First-principles data

IrSi₄O₁₀ (P4/ncc), at the lattice parameters of CoSi₄O₁₀ by rVV10 (remark: doubtful: two programs disagree under rVV10) => largest spin moment on one atom 1.415 μB
C₅H₉NO₆S (P-1) by HSE06+D3 => calculated band gap 4.5 eV
hexagonal lithium peroxide (P6₃/mmc), ε_[1-100] = +0.75%, uniaxial by DFT (r2SCAN) (remark: doubtful) => hole mass (harmonic mean over directions) 2.716 m_e
Pd₂Si₃ (P6₃/mmc) by MS0 => calculated band gap 0.0 eV
GaIn₂Se₂S (P3m1), at p = 0.5 GPa by r²SCAN+D3(BJ) => electron effective mass 0.14 m_e
LaP₂ (lanthanum diphosphide) (Fm-3m) by AM05 (remark: doubtful: the cell is unstable against strain in DFT) => elastic constant C11 -24.50 GPa, elastic constant C12 99.14 GPa, elastic constant C44 24.17 GPa
MnHfC (P-62m) by PET-OMat-S (machine-learned potential) => bulk modulus 252 GPa
SrNiGa6 (P4/mmm), on the lattice of CaNiGa6 by optPBE-vdW => calculated band gap 0.0 eV
Sn₃AgCo₃ (Cm) by AM05 => density of states within about 0.2 eV of the Fermi level 1.011 states/eV per atom, spin polarisation near the Fermi level -16.76 %, largest spin moment on one atom 0.643 μB
BaPtGe2 (R-3m) by HSEsol => density of states within about 0.2 eV of the Fermi level 0.282 states/eV per atom, mean Fermi velocity 7.926 10⁵ m/s
CsMg3ZnPAs2 (Pmm2) by r²SCAN+rVV10 => calculated smallest direct gap 1.435 eV
AlGaPd₂In₄ (P-6m2) by HSEsol => calculated band gap 0.0 eV
SnSi₈C (R3m), ε_[11-20] = -1.6%, uniaxial by DFT (r2SCAN) => mean transverse strain 0.390 %
Ta3Al (P4/mmm) by DFT (PBEsol) => bulk modulus 188 GPa
Sn₃TiS₄Te₄ (C2) by WC => density of states within about 0.4 eV of the Fermi level 0.426 states/eV per atom
ZrGe (zirconium monogermanide) (P6₃/mmc), optimized from the NiAs prototype by DFT (r2SCAN) => volume 21 Å³/atom
NbNiSi (Imma) by MACE-MPA-0 (machine-learned potential) => volume 13 Å³/atom
Ti₅SSe₅Te₄ (P3m1), at the lattice parameters of Hf₅SSe₅Te₄ by HSE06+D3(BJ) => density of states within about 0.4 eV of the Fermi level 0.331 states/eV per atom
CoTeBr (P2₁/m) by SCAN (remark: doubtful: it includes the strain energy of another functional's geometry) => formation energy -0.4 eV/atom
AlCu₃Pt₄ (I4/mmm) by DFT (PBEsol) => density of states within about 0.2 eV of the Fermi level 0.392 states/eV per atom
V₅Se₄ (I4/m), at p = 12 GPa by vdW-DF-C09 => density of states within about 0.2 eV of the Fermi level 0.657 states/eV per atom
RuMn₅ (P-62m) by r²SCAN+rVV10 => calculated band gap 0.0 eV
RhRb₅TeO₂ (P4/mmm), at the lattice parameters of Rb₅RhSeO₂ by DFT (PBEsol) => elastic constant C44 8.07 GPa, largest spin moment on one atom 1.282 μB, Poisson's ratio (Hill average) 0.313, longitudinal speed of sound in a polycrystal 3.209 km/s, transverse speed of sound in a polycrystal 1.675 km/s, elastic Debye temperature 176.6 K
IrLi₂AgH₆ (P-3m1), +1% isotropic strain within the (0001) plane by hybrid DFT (HSE06) => volume 11 Å³/atom